Calculations on a Ga atom (bonded to 4 O; 3.91 Å from the defect) at an O vacancy holding one H (charge -1; as H on metal; the missing O was bonded to 3 In and 1 Ga; nearest metals Ga at 1.5 Å, Zn at 1.9 Å, Ga at 2.2 Å, Zn at 3.2 Å and Ga at 3.3 Å) in InGaZnO₄ with an amorphous structure with r2SCAN (remark: not checked against measurements; a learned potential made the glass; metals trap two of the electrons, and in HSE06 such forms are almost never as stable as charge +1; without the cell's charged background, about 0.2 eV higher per unit of positive charge; with the core hole its sign may differ) yield a ΔE_B(Ga 1s, initial state) with respect to the pristine-film Ga average of -0.40 eV and an initial-state Ga 1s core-level binding energy shift relative to the same atom in the defect-free structure of -0.31 eV.